Calculated properties

Formula; Symmetry; System; Functional; Remark; Result
NbMoTe₄; Amm2; -; r2SCAN+rVV10; -; "mass density 7.312 g/cm^3; mean nearest-neighbor separation 2.740 Å; unit-cell edge length a 3.657 Å; b-axis lattice constant 13.88 Å; c lattice constant 6.255 Å; average distance from the Nb site to its 6 nearest neighbors 2.786 Å"
CaCu4In; F-43m; +1% biaxial strain in the (110) plane; r²SCAN; -; "average DOS within approximately ±0.2 eV of the Fermi level 0.435 states/eV per atom; energy difference ΔE with respect to the unstrained lattice 1.443 meV atom⁻¹; average in-plane stress (σxx + σyy)/2 (tensile > 0) 1.635 GPa"
Ru₅Co₃; Im3̄m; -; PBEsol+SOC; doubtful; magnetic moment per atom 0.80 μB/atom
Cs₂NaYbCl₆; Fm3̄m; -; SOGGA11-X; 4f levels left out; theoretical minimum direct band gap 8.405 eV